NbV₄Pt₅ (space group P4/mmm, No. 123) by MACE-MPA-0 (machine-learned potential) => elastic constant C44 144.0 GPa, polycrystalline Poisson's ratio ν (Hill average) 0.286, longitudinal acoustic velocity (polycrystalline average) 5.326 km s⁻¹, v_t (polycrystal) 2.915 km s⁻¹, Debye characteristic temperature from elastic data 395.0 K
Rh₃NiGa₂ (110) surface (space group P4/mmm, No. 123), slab thickness = 8.4 Å by PBEsol => net magnetization 0.21 μB per atom